Computed values

At the r2SCAN+rVV10 level, AgBr₂Cl [No. 8] shows an energy above the convex hull of 39 meV atom⁻¹, a cohesive energy (E_coh) of 2.17 eV/atom and a density ρ of 4.76 g/cm³.